{"formula": "interstitial O in a stack of orthorhombic Hf0.5Zr0.5O2 between TiN(111) electrodes with 5.6 more O per nm²", "case": "interface #2, 1.5 Å from the electrode's outermost atomic layer, 6.3×10¹³/cm²", "xc": "DFT (r2SCAN)", "remark": "one site in one model; the defect moves or rebonds away from this site; the oxide holds a little charge at the Fermi level; only its sign was checked against measurements", "shift of the electron barrier (positive if the effective work function rises) [eV]": 0.25}
{"formula": "substitutional H at the O site in an amorphous Al2O3 stack between Mo(110) electrodes with 6.2 extra O/nm²", "case": "d = 1.0 Å from the electrode's outermost plane, interface 1, 1 Al + 3 Mo coordination, 8.9×10¹³ cm^-2", "xc": "hybrid DFT (HSE06)", "remark": "one site in one model; only its sign was checked against measurements", "shift of the electron barrier (positive if the effective work function rises) [eV]": -0.04}